Simulation summary

PBEsol run on Ti₃NiGe₂Si₂ (#6) finished: density of states within about 0.4 eV of the Fermi energy = 0.598 states/eV per atom
HSE12s run on Ca4MgIn3 (R-3m), Sn substituting for Mg, 1 in 4 finished: density of states within about 0.4 eV of the Fermi energy = 0.412 states/eV per atom